formula	space group	system	theory	result	lab value
Nb$_{5}$Co$_{4}$Ge	No. 12	-	r2SCAN	density 8.53 g/cm³; energy above competing phases 130 meV/atom; cohesive energy 5.61 eV/atom; states at Fermi level 0.71 per eV per atom	-
Sr2CrRuO6	R-3	-	r2SCAN	density 6.02 g/cm³; energy above competing phases -48 meV/atom; cohesive energy 5.46 eV/atom	-
Si$_{3}$As$_{2}$S$_{3}$	No. 5	-	r2SCAN+rVV10	density 3.16 g/cm³; energy above competing phases 47 meV/atom; cohesive energy 4.15 eV/atom	-
W$_{3}$N$_{5}$	No. 8	-	r2SCAN	density 12.44 g/cm³; energy above competing phases 38 meV/atom; cohesive energy 6.47 eV/atom; states at Fermi level 0.02 per eV per atom	W0.6N (alloy, δ_H^IV, P63): density = 10.63 g/cm³ (film, X-ray density from approximate composition)
CaLa$_{2}$PtO$_{6}$	No. 14	no spin	r2SCAN	density 7.33 g/cm³; cohesive energy 6.04 eV/atom	-
Cu$_{2}$HgRuSe$_{4}$	No. 4	-	r2SCAN+rVV10	density 7.90 g/cm³; energy above competing phases 51 meV/atom; cohesive energy 3.59 eV/atom; states at Fermi level 0.03 per eV per atom	-
MgZn2P2	P-3m1	-	r2SCAN	density 4.18 g/cm³; energy above competing phases -27 meV/atom; cohesive energy 2.77 eV/atom	-
La$_{3}$MoS$_{6}$	No. 11	-	r2SCAN+rVV10	density 5.18 g/cm³; energy above competing phases 56 meV/atom; cohesive energy 5.79 eV/atom	-
CsICl2	R-3m	-	r2SCAN	density 3.79 g/cm³; energy above competing phases -41 meV/atom; cohesive energy 2.45 eV/atom	density = 3.86 g/cm³
wurtzite-stannite Cu$_{2}$CdSiS$_{4}$	-	-	r2SCAN	density 4.31 g/cm³; energy above competing phases -17 meV/atom; cohesive energy 3.80 eV/atom	density = 4.27 g/cm³ (orthorhombic, X-ray density)
Sn3Te2S10	P-1	-	r2SCAN+rVV10	density 4.30 g/cm³; cohesive energy 3.35 eV/atom	-
InRuO$_{3}$	No. 155	-	r2SCAN	density 7.40 g/cm³; energy above competing phases 189 meV/atom; cohesive energy 4.72 eV/atom; states at Fermi level 0.05 per eV per atom	-
Hf2TiN2	C2/m	-	r2SCAN	density 11.04 g/cm³; energy above competing phases 28 meV/atom; cohesive energy 7.01 eV/atom; states at Fermi level 0.37 per eV per atom	-
Tb2Ti2O7	C2/m	-	B3LYP	density 5.20 g/cm³	Tb2Ti2O7 (Fd-3m): density = 6700 kg/m³
Li5AsO	C2/m	-	r2SCAN+rVV10	density 2.45 g/cm³; energy above competing phases 28 meV/atom; cohesive energy 3.30 eV/atom	-
NdPd3H4	I4/mmm	-	r2SCAN+rVV10	density 8.67 g/cm³; states at Fermi level 0.252 per eV per atom	-